When RbKPtTe2 (Imm2) is calculated with SOGGA11 (remark: doubtful), the average electron effective mass is 0.53 m₀.